First-principles data

With PET-OMAD-S (machine-learned potential), we obtain for ordered Sn0.5Si0.25Ge0.25SSe (C2, No. 5) a formation energy of -0.36 eV per atom.